First-principles data

Within r²SCAN, the Frank partial bounding an intrinsic stacking fault in indium(III) phosphide (space group F$\bar{4}$3m) (partial with b = 1/3⟨111⟩ bounding a (111) stacking fault, ξ ∥ ⟨110⟩, lowest-energy core of those found, dipole supercell with cores 18 Å apart) (remark: not checked against measurements) is found to have a minimum In-P bond length at the In core of 2.49 Å, a max. In-P bond length, In core of 2.67 Å, a smallest In-In bond distance at the In core of 2.78 Å and a largest In–In bond distance at the In core of 2.81 Å.